Task: estimate the r2SCAN+rVV10 with HSE06 band edges result for a film of Fm-3m Ir2P(100) on Pm-3m RbCaF3(100) (remark: this method failed a lab check: a barrier's change between two metals on one substrate).
Answer: electron injection barrier 2.68 eV and hole injection barrier 6.03 eV